Relaxed structures from a DFT study of interstitial H near the interface of Si3N4 on GaN(1-100)

They can include metastable forms and reference structures, such as a clean host or a free molecule. Learned potentials proposed many of the starting structures, and made any amorphous part.

A periodic cell (Ga80H19N150Si50, net moment 1 μB), relaxed in r2SCAN:
299
Lattice="12.7344 0 0 0 10.3688 0 -0.7444 -0.0573 24.4299" pbc="T T T"
N 4.012 4.162 0.02
Ga 4.634 2.32 0.412
Ga 10.923 2.445 0.533
Ga 7.756 2.608 0.464
N 1.418 9.591 0.615
Ga 1.437 2.499 0.689
N 1.255 4.559 0.69
N 7.669 4.621 0.726
N 10.841 9.689 0.699
N 10.813 4.458 0.754
Ga 1.286 7.669 0.915
Ga 10.845 7.724 0.938
N 4.737 9.67 0.856
Ga 4.581 7.719 0.957
Ga 7.745 7.752 0.963
N 7.777 9.689 0.972
Ga 12.536 10.322 1.528
N 3.066 1.878 1.622
N 12.519 1.906 1.567
N 6.211 2.006 1.568
N 9.322 1.965 1.55
Ga 2.971 5.099 1.554
Ga 9.359 0.029 1.746
Ga 12.433 5.135 1.698
Ga 3.024 10.3 1.651
Ga 6.214 0.055 1.798
Ga 9.271 5.146 1.754
Ga 6.117 5.222 1.797
N 2.922 7.059 1.752
N 9.295 7.085 1.886
N 12.422 7.096 1.854
N 6.166 7.157 1.882
Ga 3.024 2.542 3.45
Ga 12.52 2.537 3.446
N 2.984 4.497 3.433
N 12.53 9.713 3.429
Ga 6.18 2.589 3.457
Ga 9.341 2.569 3.454
N 12.497 4.487 3.518
N 2.982 9.678 3.486
N 6.178 4.519 3.596
N 9.319 4.508 3.563
Ga 2.949 7.716 3.574
Ga 12.488 7.756 3.626
N 6.175 9.745 3.603
N 9.36 9.723 3.559
Ga 6.151 7.79 3.663
Ga 9.322 7.761 3.657
N 1.399 1.924 4.376
N 4.595 1.937 4.418
N 7.764 1.946 4.415
N 10.936 1.928 4.401
Ga 1.382 5.131 4.4
Ga 4.548 5.153 4.437
Ga 1.381 10.34 4.386
Ga 10.968 10.349 4.43
Ga 7.773 0.003 4.482
Ga 10.923 5.147 4.471
Ga 7.751 5.169 4.51
N 1.362 7.089 4.485
N 4.537 7.108 4.502
N 10.912 7.101 4.541
Ga 4.553 10.357 4.451
N 7.733 7.119 4.554
Ga 1.391 2.558 6.239
N 1.38 9.699 6.233
Ga 4.577 2.577 6.267
Ga 7.755 2.575 6.277
Ga 10.94 2.557 6.265
N 1.389 4.51 6.254
N 4.556 4.526 6.283
N 7.742 4.519 6.329
N 10.921 4.506 6.305
Ga 1.371 7.739 6.306
Ga 4.546 7.754 6.326
N 4.549 9.71 6.276
N 7.76 9.713 6.295
N 10.957 9.7 6.269
Ga 10.916 7.743 6.351
Ga 7.734 7.76 6.363
Ga 6.153 -0.008 7.17
N -0.192 1.919 7.192
N 2.978 1.934 7.188
N 6.161 1.946 7.214
N 9.351 1.927 7.201
Ga -0.204 5.136 7.198
Ga 9.329 5.147 7.246
Ga 2.969 5.156 7.209
Ga 6.143 5.165 7.231
N -0.216 7.091 7.223
N 2.955 7.109 7.227
Ga -0.188 10.334 7.192
Ga 2.954 10.348 7.181
Ga 9.362 10.344 7.181
N 6.133 7.119 7.252
N 9.32 7.1 7.26
Ga 2.986 2.585 9.035
N -0.204 4.487 9.035
Ga -0.237 7.727 9.046
Ga 2.956 7.758 9.048
N -0.178 9.682 9.028
N 2.962 9.713 9.014
N 6.155 9.729 8.98
N 9.35 9.684 8.991
Ga -0.187 2.537 9.051
Ga 6.167 2.597 9.069
Ga 9.35 2.555 9.055
N 2.987 4.533 9.056
N 6.149 4.539 9.069
N 9.302 4.502 9.079
Ga 9.293 7.731 9.087
Ga 6.136 7.774 9.08
Ga 4.569 0.036 9.872
Ga 7.76 -0.013 9.876
N 10.899 7.049 9.943
N 1.356 7.093 9.948
Ga 10.941 10.292 9.914
N 1.422 1.91 9.993
N 7.764 1.949 10.001
N 10.953 1.877 9.972
N 4.558 1.995 10.01
Ga 1.382 5.134 9.965
Ga 10.92 5.097 9.955
Ga 4.579 5.178 10.017
Ga 7.714 5.159 10.047
N 4.537 7.13 9.983
N 7.698 7.11 10.041
Ga 1.4 10.325 9.995
N 7.76 9.688 11.642
N 4.616 9.783 11.644
Ga 1.297 7.738 11.75
N 10.951 9.588 11.694
Ga 1.46 2.526 11.835
Ga 10.977 2.459 11.828
N 10.905 4.401 11.757
N 1.407 4.471 11.787
Ga 10.836 7.647 11.762
Ga 4.489 7.825 11.781
Ga 7.801 2.601 11.862
Ga 4.567 2.677 11.872
N 4.609 4.623 11.884
N 7.661 4.553 11.908
Ga 7.652 7.765 11.897
N 1.433 9.694 11.857
Ga 6.227 0.055 12.544
N -0.3 6.963 12.633
Ga 9.361 10.149 12.623
N 6.175 1.976 12.651
Ga -0.233 4.964 12.71
N 2.856 7.107 12.705
Ga 3.138 -0.03 12.766
N 9.385 1.737 12.791
N -0.095 1.853 12.751
Ga 9.335 4.964 12.789
Ga 2.943 5.173 12.764
N 9.274 6.947 12.766
Ga -0.227 10.248 12.755
N 6.002 7.375 12.935
N 3.035 1.931 12.976
Ga 6.123 5.304 13.04
H 6.165 2.152 13.658
N 3.839 9.176 14.148
H 11.967 9.899 14.143
Si 2.668 7.99 14.229
N 8.964 9.207 14.211
N -0.319 4.044 14.349
Si -0.296 7.423 14.299
N 9.296 3.885 14.371
N 3.163 4.351 14.415
Si 9.281 7.55 14.442
Si 5.452 8.564 14.356
N 6.368 9.98 14.372
Si 9.58 2.195 14.511
Si -0.107 2.384 14.458
Si 2.911 2.665 14.644
N 1.055 8.456 14.616
N 6.022 5.001 14.987
N 10.884 7.522 14.965
N 11.166 1.781 15.13
Si 7.872 10.048 15.186
N 1.4 2.148 15.391
N 0.288 6.287 15.417
Si 4.477 4.425 15.517
N 8.427 6.33 15.486
H 11.17 0.861 15.555
N 8.576 1.237 15.628
N 2.874 7.147 15.685
N 5.572 7.579 15.749
N 4.275 2.653 15.798
Si -0.368 4.827 15.846
Si 9.175 4.689 15.853
Si 6.767 6.317 16.025
H 10.939 7.308 15.954
Si 1.273 7.443 16.093
H 7.323 3.52 16.441
N 10.771 4.856 16.515
N 7.682 9.05 16.547
Si 4.192 7.116 16.685
H 6.705 8.813 16.69
N 2.221 0.106 16.884
N 8.243 3.568 16.88
N 4.262 5.371 16.98
Si 1.612 1.753 17.132
H 1.579 4.861 17.11
N 0.636 4.502 17.227
Si 8.639 1.889 17.297
Si 4.422 2.237 17.462
N 0.793 8.015 17.571
H 9.899 9.77 17.576
Si 1.032 9.719 17.845
N 6.623 6.256 17.877
Si 8.526 9.467 17.949
N 12.037 9.943 17.939
N 4.781 0.594 18.017
N 2.845 2.515 18.132
Si 10.851 5.343 18.125
N 3.838 8.101 18.071
Si 3.424 9.843 18.09
N 5.617 3.286 18.234
Si 5.383 5.092 18.23
N 7.732 0.667 18.31
N 0.224 1.998 18.26
N 10.089 2.118 18.279
N 10.901 7.037 18.309
Si 12.081 8.209 18.474
Si 11.489 1.044 18.702
Si 0.353 3.698 18.712
H 2.339 6.191 18.876
Si 6.201 0.268 19.026
N 9.322 5.136 18.98
N 8.454 8.078 18.962
N 11.564 4.22 19.241
N 2.083 9.856 19.229
Si 6.852 7.498 19.276
Si 9.949 3.522 19.414
Si 9.532 6.846 19.394
Si 3.424 7.01 19.409
N 6.035 8.997 19.418
N 4.79 5.877 19.68
Si 2.75 2.892 19.849
Si 5.779 2.771 19.906
N 1.552 4.167 19.896
H 7.496 4.347 19.891
N -0.144 8.366 20.083
H 5.324 8.926 20.143
N 11.029 0.448 20.358
N 5.994 1.173 20.504
N 4.299 3.289 20.499
Si 1.487 8.942 20.518
N 6.939 3.846 20.588
N 2.828 7.852 20.81
N 9.433 2.832 20.937
N 2.112 1.818 20.998
H 12.062 3.342 20.953
N 9.977 6.889 21.012
N 6.899 7.202 21.005
Si 4.787 4.827 21.081
H 10.685 6.177 21.217
Si 11.872 9.506 21.17
H 7.128 6.258 21.284
H 2.776 1.154 21.375
Si 1.726 4.998 21.426
N -0.651 2.519 21.546
Si 10.598 1.7 21.554
N 3.335 5.295 21.796
N 0.695 9.802 21.803
Si 8.002 3.235 21.886
Si 0.939 2.302 22.14
Si 5.874 0.988 22.292
N 1.134 6.387 22.345
Si 9.79 7.826 22.393
Si 6.942 8.252 22.439
H 11.532 3.885 22.469
Si 2.623 7.417 22.494
N 10.986 9.057 22.543
N 1.194 3.921 22.627
N 8.517 9.027 22.645
N 5.557 4.844 22.681
N 5.739 9.556 22.651
N 11.418 4.835 22.844
N 7.091 2.1 22.909
N 8.415 4.607 22.867
N 2.676 9.144 23.116
N 10.127 1.319 23.197
N 4.408 1.201 23.276
Si 0.288 5.202 23.418
Si 4.037 5.271 23.366
Si 9.832 10.018 23.393
Si 1.216 10.068 23.386
Si 6.958 5.337 23.547
Si 4.182 9.874 23.523
N 1.032 1.39 23.567
Si 9.927 5.154 23.584
N 9.894 6.819 23.739
N 3.728 6.886 23.709
N 6.885 7.034 23.659
H 2.465 3.863 23.788
H -0.003 6.78 24.099
H 6.984 9.9 24.419

A periodic cell (Ga80H19N150Si50, charge -1), relaxed in r2SCAN:
299
Lattice="12.7344 0 0 0 10.3688 0 -0.7444 -0.0573 24.4299" pbc="T T T"
H 7.721 9.908 0.004
Ga 4.682 2.449 0.463
Ga 10.952 2.44 0.53
Ga 7.777 2.587 0.464
N 1.447 9.599 0.611
Ga 1.496 2.513 0.654
N 1.321 4.559 0.664
N 7.676 4.603 0.711
N 10.861 9.683 0.702
N 4.624 4.456 0.797
N 10.824 4.453 0.756
Ga 1.315 7.676 0.906
Ga 4.535 7.663 0.905
Ga 10.849 7.715 0.933
N 4.751 9.622 0.866
Ga 7.715 7.713 0.98
N 7.785 9.649 0.99
N 9.35 1.947 1.548
Ga 12.566 10.327 1.51
N 3.1 1.898 1.621
N 12.559 1.914 1.551
N 6.264 1.962 1.599
Ga 2.97 5.13 1.622
Ga 3.056 10.308 1.638
Ga 9.367 0.011 1.739
Ga 9.271 5.13 1.737
Ga 12.468 5.13 1.67
Ga 6.219 0.032 1.795
Ga 6.124 5.143 1.764
N 2.901 7.077 1.817
N 12.435 7.091 1.836
N 6.117 7.075 1.862
N 9.294 7.07 1.882
Ga 12.534 2.538 3.427
Ga 9.346 2.555 3.444
N 12.538 9.712 3.421
Ga 3.03 2.551 3.45
Ga 6.192 2.568 3.458
N 2.962 4.501 3.492
N 12.501 4.489 3.506
N 2.986 9.695 3.492
N 6.158 4.503 3.584
N 9.312 4.495 3.555
Ga 2.942 7.735 3.598
Ga 9.319 7.749 3.648
Ga 6.131 7.756 3.631
Ga 12.492 7.752 3.608
N 6.175 9.714 3.605
N 9.365 9.711 3.559
N 1.401 1.927 4.379
N 4.601 1.93 4.425
N 7.775 1.931 4.424
N 10.947 1.925 4.393
Ga 1.371 5.137 4.418
Ga 4.541 5.147 4.449
Ga 1.383 10.345 4.381
Ga 10.975 10.344 4.418
Ga 4.56 10.351 4.448
Ga 10.921 5.141 4.45
Ga 7.735 5.155 4.489
N 1.349 7.095 4.503
N 4.532 7.102 4.517
N 7.723 7.107 4.54
N 10.913 7.096 4.532
Ga 7.772 10.354 4.473
Ga 1.388 2.559 6.236
N 1.377 9.702 6.236
Ga 4.578 2.573 6.265
Ga 7.757 2.568 6.272
Ga 10.94 2.555 6.253
N 1.377 4.51 6.272
N 4.554 4.522 6.297
N 7.735 4.514 6.319
N 10.917 4.505 6.295
Ga 1.361 7.744 6.311
Ga 10.913 7.74 6.339
Ga 4.545 7.753 6.327
Ga 7.727 7.753 6.346
N 4.548 9.709 6.282
N 7.759 9.706 6.294
N 10.957 9.698 6.264
Ga 6.153 -0.011 7.166
N -0.196 1.919 7.193
N 2.976 1.935 7.19
N 6.163 1.943 7.216
N 9.354 1.924 7.2
Ga -0.215 5.136 7.199
Ga 9.323 5.144 7.231
Ga 2.964 5.156 7.21
Ga 6.143 5.162 7.229
N 2.95 7.11 7.23
N 9.315 7.097 7.25
N 12.508 7.092 7.228
Ga -0.192 10.335 7.189
Ga 2.952 10.35 7.178
Ga 9.361 10.34 7.173
N 6.133 7.116 7.253
Ga -0.194 2.538 9.049
Ga 2.981 2.587 9.032
Ga 9.347 2.556 9.05
N -0.214 4.488 9.038
Ga -0.246 7.729 9.044
Ga 2.95 7.76 9.046
N -0.185 9.684 9.029
N 2.957 9.715 9.014
N 6.152 9.729 8.98
N 9.346 9.684 8.987
Ga 6.165 2.597 9.067
N 2.98 4.535 9.059
N 6.145 4.539 9.069
N 9.295 4.503 9.07
Ga 9.286 7.73 9.075
Ga 6.133 7.774 9.075
Ga 4.565 0.039 9.867
Ga 7.757 -0.012 9.872
N 1.349 7.096 9.945
N 10.889 7.051 9.939
Ga 10.934 10.293 9.913
N 1.417 1.912 9.991
N 7.762 1.95 10
N 10.947 1.878 9.973
N 4.554 1.997 10.007
Ga 1.374 5.136 9.962
Ga 10.909 5.098 9.952
Ga 4.574 5.18 10.014
Ga 7.71 5.16 10.043
N 4.532 7.132 9.979
N 7.695 7.111 10.037
Ga 1.394 10.328 9.992
N 7.755 9.691 11.639
N 4.609 9.787 11.64
Ga 1.288 7.741 11.745
N 10.942 9.591 11.695
Ga 1.452 2.529 11.833
Ga 10.967 2.461 11.829
N 10.892 4.403 11.753
N 1.398 4.474 11.785
Ga 10.826 7.65 11.757
Ga 4.482 7.828 11.775
Ga 7.797 2.603 11.861
Ga 4.561 2.68 11.868
N 4.602 4.626 11.88
N 7.655 4.555 11.905
Ga 7.646 7.767 11.891
N 1.424 9.698 11.854
Ga 6.221 0.058 12.54
N 6.169 1.979 12.647
N -0.31 6.965 12.624
Ga 9.353 10.15 12.628
N -0.104 1.857 12.748
Ga -0.244 4.966 12.704
N 2.848 7.11 12.696
Ga 3.131 -0.026 12.762
N 9.376 1.738 12.796
Ga 9.326 4.965 12.791
Ga 2.935 5.177 12.76
N 9.267 6.951 12.76
Ga -0.234 10.252 12.755
N 5.995 7.38 12.924
N 3.029 1.936 12.971
Ga 6.114 5.307 13.037
H 6.158 2.155 13.654
N 3.828 9.178 14.139
H 11.959 9.911 14.144
Si 2.657 7.991 14.221
N 8.946 9.208 14.214
N -0.346 4.047 14.339
Si -0.306 7.425 14.291
Si 5.442 8.569 14.348
N 9.28 3.885 14.371
N 3.154 4.356 14.41
Si 9.271 7.551 14.437
N 6.356 9.986 14.367
Si 9.567 2.196 14.52
Si -0.117 2.39 14.455
Si 2.905 2.67 14.641
N 1.044 8.457 14.605
N 6.011 5.004 14.977
N 10.876 7.53 14.954
N 11.157 1.785 15.13
Si 7.857 10.051 15.194
N 1.392 2.156 15.379
N 0.277 6.286 15.403
Si 4.467 4.432 15.515
N 8.416 6.334 15.468
H 11.164 0.875 15.577
N 8.565 1.236 15.638
N 2.86 7.14 15.67
N 5.558 7.577 15.728
N 4.272 2.66 15.792
Si -0.39 4.832 15.837
Si 9.158 4.691 15.853
H 10.931 7.332 15.947
Si 6.758 6.322 16.015
Si 1.261 7.44 16.087
H 7.309 3.518 16.44
N 10.751 4.87 16.511
N 7.655 9.06 16.554
Si 4.18 7.121 16.67
H 6.678 8.82 16.692
N 2.2 0.108 16.859
N 8.229 3.567 16.878
N 4.248 5.377 16.979
Si 1.601 1.753 17.124
H 1.562 4.843 17.088
N 0.617 4.49 17.201
Si 8.619 1.888 17.316
Si 4.418 2.246 17.461
N 0.777 8.013 17.562
H 9.862 9.762 17.611
N 6.626 6.253 17.836
Si 1.015 9.721 17.832
N 12.017 9.939 17.923
N 4.77 0.601 18.003
N 3.826 8.124 18.035
Si 8.484 9.461 17.974
N 2.838 2.52 18.115
Si 10.826 5.354 18.126
Si 3.406 9.862 18.071
N 0.204 1.991 18.237
N 5.599 3.299 18.247
Si 5.389 5.105 18.22
N 7.702 0.67 18.333
N 10.072 2.115 18.287
N 10.875 7.049 18.31
Si 12.069 8.212 18.479
Si 11.475 1.034 18.703
Si 0.328 3.687 18.685
H 2.404 6.164 18.877
N 9.306 5.137 18.985
N 8.398 8.064 18.967
Si 6.161 0.286 19.055
N 11.552 4.226 19.223
N 2.065 9.88 19.204
Si 6.781 7.479 19.306
Si 9.948 3.524 19.426
Si 9.499 6.854 19.398
Si 3.439 7.058 19.394
N 5.997 9.009 19.457
N 4.883 5.993 19.667
Si 2.748 2.929 19.829
N 1.524 4.162 19.842
Si 5.745 2.828 19.943
H 7.534 4.316 19.868
N -0.133 8.384 20.075
H 5.302 8.952 20.2
N 11.029 0.44 20.358
N 5.904 1.21 20.519
N 4.268 3.432 20.484
Si 1.504 8.969 20.519
N 6.986 3.822 20.574
N 2.849 7.913 20.775
N 2.163 1.832 20.981
N 9.469 2.841 20.958
H 12.091 3.35 20.993
N 9.982 6.901 21.005
N 6.923 7.214 21.036
Si 4.729 4.97 21.104
H 10.713 6.208 21.191
Si 11.891 9.508 21.176
H 7.144 6.267 21.312
H 2.86 1.211 21.375
Si 1.671 5.02 21.352
N -0.606 2.491 21.529
Si 10.631 1.7 21.559
N 3.258 5.515 21.701
N 0.713 9.821 21.798
Si 8.017 3.239 21.885
Si 0.994 2.311 22.137
N 1.024 6.405 22.223
Si 5.87 0.999 22.32
Si 2.66 7.208 22.394
Si 9.8 7.827 22.395
H 11.529 3.853 22.502
Si 6.953 8.262 22.46
N 11.002 9.054 22.544
N 1.196 3.947 22.565
N 5.502 4.876 22.668
N 8.533 9.03 22.66
N 5.755 9.566 22.662
N 7.115 2.096 22.907
N 8.401 4.618 22.864
N 11.415 4.804 22.863
H 3.424 3.58 23.148
N 2.721 9.099 23.105
N 10.156 1.315 23.202
N 4.448 1.208 23.349
Si 0.313 5.197 23.365
Si 9.852 10.015 23.397
Si 1.284 10.05 23.372
Si 3.907 4.972 23.479
Si 6.912 5.334 23.527
Si 4.183 9.874 23.535
N 1.092 1.384 23.554
Si 9.92 5.147 23.58
N 9.905 6.812 23.733
N 6.873 7.035 23.668
N 3.528 6.657 23.773
H 0.096 6.787 24.078

A periodic cell (Ga80H19N150Si50, charge -1), relaxed in r2SCAN:
299
Lattice="12.7344 0 0 0 10.3688 0 -0.7444 -0.0573 24.4299" pbc="T T T"
Ga 4.542 2.472 0.273
Ga 7.728 2.588 0.444
Ga 10.924 2.44 0.533
N 1.411 9.602 0.615
Ga 1.481 2.53 0.659
N 1.299 4.584 0.694
N 7.693 4.608 0.728
N 4.612 4.668 0.673
N 10.835 9.693 0.695
N 10.822 4.459 0.771
N 4.722 9.672 0.841
Ga 1.267 7.693 0.916
Ga 4.554 7.737 0.933
Ga 10.832 7.73 0.943
Ga 7.716 7.741 0.959
N 7.757 9.68 0.965
N 6.166 2.021 1.524
N 9.312 1.959 1.543
Ga 12.538 10.349 1.512
N 12.521 1.93 1.562
Ga 2.965 5.16 1.597
Ga 3.024 10.336 1.639
Ga 9.342 0.026 1.731
N 3.034 1.898 1.653
Ga 12.449 5.141 1.698
Ga 6.122 5.188 1.731
Ga 6.185 0.091 1.758
Ga 9.271 5.143 1.753
N 2.897 7.111 1.764
N 6.129 7.122 1.858
N 9.278 7.087 1.886
N 12.409 7.101 1.86
Ga 12.509 2.545 3.435
Ga 2.997 2.561 3.449
Ga 6.147 2.591 3.407
Ga 9.321 2.569 3.438
N 12.518 9.727 3.426
N 2.956 4.522 3.465
N 6.132 4.529 3.543
N 12.485 4.498 3.525
N 2.969 9.702 3.489
N 9.3 4.509 3.565
Ga 2.931 7.749 3.575
Ga 6.127 7.792 3.627
Ga 12.474 7.769 3.625
N 9.344 9.727 3.554
N 6.155 9.751 3.577
Ga 9.303 7.765 3.651
Ga 1.369 -0.01 4.381
Ga 4.543 0.002 4.437
Ga 10.953 -0.011 4.419
N 1.374 1.94 4.395
N 10.918 1.937 4.398
N 4.578 1.951 4.417
N 7.736 1.954 4.398
Ga 1.365 5.147 4.412
Ga 4.528 5.166 4.434
Ga 7.748 0.009 4.46
Ga 7.71 5.169 4.476
Ga 10.906 5.152 4.465
N 1.345 7.105 4.494
N 4.522 7.121 4.499
N 7.707 7.122 4.541
N 10.895 7.108 4.541
Ga 1.374 2.568 6.243
N 1.367 9.71 6.236
Ga 4.565 2.584 6.256
Ga 7.735 2.579 6.256
Ga 10.924 2.563 6.256
N 1.372 4.521 6.27
N 4.545 4.535 6.285
N 7.719 4.526 6.308
N 10.906 4.513 6.306
Ga 10.9 7.75 6.347
Ga 1.357 7.752 6.307
Ga 4.534 7.765 6.317
Ga 7.716 7.765 6.346
N 4.539 9.721 6.273
N 7.744 9.72 6.283
N 10.944 9.708 6.267
Ga 2.944 -0.011 7.176
Ga 6.141 -0.001 7.163
N -0.211 1.926 7.198
N 2.967 1.944 7.191
N 9.332 1.934 7.194
N 6.149 1.953 7.213
Ga 12.513 5.144 7.201
Ga 2.958 5.164 7.209
Ga 6.13 5.171 7.226
Ga 9.308 5.151 7.231
N 2.945 7.118 7.229
N 12.503 7.099 7.228
Ga -0.202 10.342 7.189
Ga 9.345 10.349 7.17
N 6.12 7.126 7.251
N 9.301 7.105 7.255
Ga 2.977 2.59 9.034
Ga 9.338 2.559 9.047
N -0.215 4.492 9.041
Ga -0.247 7.731 9.047
Ga 2.948 7.763 9.048
N -0.187 9.687 9.03
N 2.955 9.719 9.014
N 6.146 9.733 8.978
N 9.338 9.688 8.985
Ga -0.199 2.541 9.052
Ga 6.158 2.6 9.065
N 2.979 4.539 9.06
N 6.14 4.543 9.069
N 9.289 4.506 9.072
Ga 9.28 7.734 9.081
Ga 6.127 7.777 9.077
Ga 4.562 0.039 9.872
Ga 7.75 -0.012 9.874
N 10.886 7.052 9.944
Ga 10.93 10.294 9.91
N 1.413 1.913 9.995
N 10.94 1.88 9.972
N 4.55 1.998 10.013
N 7.755 1.951 10.001
Ga 1.374 5.137 9.967
Ga 10.907 5.099 9.954
Ga 4.571 5.181 10.02
Ga 7.705 5.161 10.047
N 1.347 7.097 9.95
N 4.529 7.133 9.987
N 7.689 7.112 10.043
Ga 1.392 10.328 9.994
N 7.754 9.688 11.642
N 4.612 9.783 11.645
N 10.944 9.587 11.691
Ga 1.457 2.525 11.838
Ga 10.972 2.458 11.828
N 10.899 4.401 11.758
N 1.405 4.471 11.791
Ga 10.829 7.645 11.765
Ga 1.294 7.736 11.754
Ga 4.486 7.824 11.786
Ga 7.796 2.6 11.861
Ga 4.563 2.675 11.875
N 4.606 4.622 11.889
N 7.656 4.551 11.91
Ga 7.648 7.763 11.9
N 1.43 9.693 11.858
Ga 6.222 0.051 12.55
N -0.306 6.962 12.636
Ga 9.357 10.147 12.623
N 6.171 1.973 12.654
Ga -0.238 4.961 12.713
N 2.853 7.103 12.708
N 9.381 1.736 12.791
N -0.098 1.849 12.752
Ga 9.33 4.96 12.792
Ga 2.941 5.168 12.774
N 9.268 6.943 12.773
Ga -0.232 10.246 12.753
Ga 3.135 10.336 12.77
N 5.999 7.372 12.94
N 3.033 1.929 12.982
Ga 6.119 5.301 13.051
H 6.163 2.152 13.661
N 3.842 9.17 14.149
H 11.967 9.887 14.14
Si 2.671 7.983 14.233
N 8.964 9.202 14.21
Si -0.298 7.418 14.305
N 9.297 3.882 14.373
N -0.31 4.037 14.35
N 3.166 4.345 14.424
Si 5.454 8.556 14.367
N 6.369 9.974 14.377
Si 9.58 2.191 14.512
Si -0.102 2.377 14.463
Si 9.277 7.544 14.452
N 1.058 8.447 14.617
Si 2.911 2.658 14.657
N 6.019 4.994 14.998
N 10.882 7.515 14.972
N 11.167 1.776 15.127
Si 7.876 10.044 15.189
N 1.401 2.138 15.4
N 0.292 6.278 15.416
Si 4.476 4.417 15.535
N 8.423 6.322 15.501
H 11.169 0.864 15.57
N 8.582 1.232 15.628
N 2.881 7.141 15.689
N 4.272 2.647 15.814
N 5.573 7.57 15.76
Si 9.181 4.681 15.86
Si -0.355 4.816 15.853
Si 6.761 6.304 16.048
H 10.939 7.293 15.96
Si 1.279 7.433 16.095
H 7.328 3.513 16.465
N 10.78 4.849 16.51
N 7.692 9.037 16.543
Si 4.194 7.107 16.701
H 6.714 8.811 16.699
N 2.236 0.1 16.89
N 8.257 3.558 16.886
N 4.263 5.364 16.996
H 1.594 4.85 17.11
Si 1.623 1.746 17.153
N 0.652 4.49 17.231
Si 8.659 1.881 17.305
Si 4.43 2.226 17.482
N 0.798 8.011 17.565
H 9.918 9.755 17.55
Si 1.046 9.711 17.847
N 6.604 6.244 17.908
Si 8.549 9.456 17.941
N 12.052 9.943 17.936
N 4.798 0.579 18.017
Si 10.863 5.343 18.12
N 3.848 8.088 18.086
Si 3.438 9.832 18.103
N 2.856 2.498 18.156
N 5.626 3.278 18.244
N 7.756 0.653 18.296
N 0.242 1.995 18.281
N 10.112 2.115 18.279
Si 5.361 5.076 18.275
N 10.907 7.036 18.292
Si 12.087 8.206 18.468
Si 11.507 1.037 18.719
Si 0.38 3.701 18.735
H 2.321 6.206 18.844
Si 6.226 0.255 19.022
N 9.336 5.133 18.975
N 8.477 8.069 18.954
N 11.584 4.234 19.234
N 2.092 9.844 19.232
Si 6.88 7.49 19.277
Si 9.974 3.521 19.418
Si 9.551 6.837 19.399
Si 3.412 6.986 19.422
N 6.06 8.983 19.41
N 4.73 5.818 19.733
Si 5.811 2.756 19.919
Si 2.766 2.876 19.886
N 1.592 4.176 19.902
H 7.518 4.343 19.906
N -0.141 8.347 20.074
H 5.373 8.92 20.16
N 11.014 0.407 20.353
N 6.048 1.152 20.49
N 4.327 3.24 20.515
Si 1.487 8.93 20.518
N 6.969 3.826 20.596
N 2.815 7.822 20.813
N 9.452 2.826 20.929
H 12.033 3.408 21.01
N 10.008 6.882 21.012
N 6.927 7.158 20.987
N 2.145 1.82 21.061
Si 4.745 4.77 21.16
H 10.712 6.167 21.221
Si 11.868 9.479 21.167
H 7.056 6.194 21.257
N -0.641 2.492 21.433
H 2.878 1.308 21.546
Si 10.611 1.686 21.536
Si 1.723 4.982 21.472
N 0.687 9.782 21.79
Si 8.027 3.212 21.888
N 3.318 5.151 21.94
Si 0.914 2.315 22.141
Si 5.927 0.93 22.279
N 1.147 6.405 22.363
Si 9.804 7.811 22.398
Si 6.962 8.208 22.428
H 11.513 3.9 22.49
Si 2.602 7.471 22.513
N 1.072 3.936 22.597
N 8.53 9.006 22.626
N 11 9.04 22.554
N 5.768 9.486 22.613
N 5.56 4.827 22.722
N 7.136 2.064 22.897
N 8.431 4.585 22.871
N 11.403 4.843 22.86
N 2.663 9.187 23.099
N 4.514 1.143 23.249
N 10.139 1.311 23.183
Si 0.29 5.214 23.424
Si 9.837 10.01 23.383
Si 1.186 10.083 23.377
N 0.889 1.373 23.549
Si 4.06 5.303 23.495
Si 6.978 5.311 23.549
Si 4.208 9.86 23.499
Si 9.92 5.15 23.601
N 3.765 6.961 23.649
H 2.814 3.001 23.66
N 9.892 6.813 23.749
N 6.914 7.006 23.658
H -0.023 6.799 24.104
H 6.971 9.873 24.407
